DFT results

orthorhombic Ba5As2OS (Cmc21); r2SCAN+rVV10; electron mass (along a): 0.23 m_e; electron mass (along c): 0.31 m_e; electron mass (along b): 2.7 m_e
orthorhombic MgSn3Br8 (C222); r2SCAN+rVV10; electron mass (along c): 0.20 m_e; electron mass (along a): 0.23 m_e; electron mass (along b): 2.2 m_e